Computed values

- Ti5Ir6Al in Immm, no. 71: DFT-r2SCAN elastic-constant Debye temperature TD 385.7 K
- Ca2Pt2Zn in Immm, no. 71: DFT-r2SCAN elastic-constant Debye temperature TD 253.2 K
- La8W2Te4SeS in C2/m, no. 12: DFT-r2SCAN elastic-constant Debye temperature TD 209.2 K
- LiInGeSe4 in I-4, no. 82: WC elastic-constant Debye temperature TD 205.3 K
- cobalt disilicide (CoSi2) in C2/m, no. 12, using the CoGe2 cell parameters: DFT-r2SCAN elastic-constant Debye temperature TD 452.8 K; vs experimental value: unstrained CoSi2 (Fm-3m): Debye temperature 520 K (calorimetric, low-temperature specific heat)
- ZrTiMo2Si2 in Pmn21, no. 31: DFT-r2SCAN elastic-constant Debye temperature TD 524.6 K
- TaMoCr2C2 in Pm, no. 6: DFT-HSE06 elastic-constant Debye temperature TD 572.4 K
- CuMn2NbO6 in R3, no. 146: DFT-PBEsol elastic-constant Debye temperature TD 423.8 K
- CrOs3 in Pmmn, no. 59: DFT-HSE06 elastic-constant Debye temperature TD 477.1 K
- CrRh2 in Pnma: DFT-r2SCAN elastic-constant Debye temperature TD 501.5 K
- HfSiO4 in Cmmm: DFT-HSE06 elastic-constant Debye temperature TD 684.5 K
- Ir4AgCu in Amm2, no. 38: DFT-PBEsol elastic-constant Debye temperature TD 315.9 K
- ZrSi3C4 in Amm2, no. 38: DFT-r2SCAN elastic-constant Debye temperature TD 707.2 K
- Ti2MoNi in P4/mmm, no. 123: DFT-r2SCAN elastic-constant Debye temperature TD 350.3 K
- HfZrO4 in Pm: DFT-r2SCAN elastic-constant Debye temperature TD 494.9 K
- CsRhS2 in R3m: DFT-HSE06 elastic-constant Debye temperature TD 308.7 K
- Mo2RhNi in P4/mmm, no. 123: DFT-HSE06 elastic-constant Debye temperature TD 493.2 K
- V2MoGe6 in C222, no. 21: DFT-r2SCAN elastic-constant Debye temperature TD 517.3 K
- InAsS3Se in P1, no. 1: DFT-PBEsol elastic-constant Debye temperature TD 180.8 K
- Mg3Zn3Se4Te2 in P3m1, no. 156: DFT-PBEsol elastic-constant Debye temperature TD 224.8 K
- InScAl2N4 in P3m1, no. 156: DFT-PBEsol elastic-constant Debye temperature TD 541.0 K
- WRh2Al in P4/mmm, no. 123: DFT-PBEsol elastic-constant Debye temperature TD 471.1 K
- In2Al4As3Sb3 in P3m1, no. 156: DFT-r2SCAN elastic-constant Debye temperature TD 289.8 K
- Cs3Ag2I in P4/mmm, no. 123: DFT-r2SCAN elastic-constant Debye temperature TD 109.7 K